DFT results

Calculations on a (001) slab of niobium iridium silicide NbIrSi (Pnma) (3.6 Å thick film) with PBEsol yield an electronic density of states near the Fermi level (within about 0.2 eV) of 0.938 states/eV per atom.

With PBEsol, we obtain for SnSi₆Ge₇ (R3) an a of 10.53 angstrom and a lattice constant c of 9.749 angstrom.

Calculations on an atomically thin sheet of hafnium niobium selenide HfNbSe₄ (P2/m) (N = 2 layers) with r2SCAN+rVV10 yield a computed bandgap of 0.0 eV.

With PBE, we obtain for the wurtzite AlN (112̄0) surface (6.3 Å thick film) a γ_surf of 2.2 J m-2.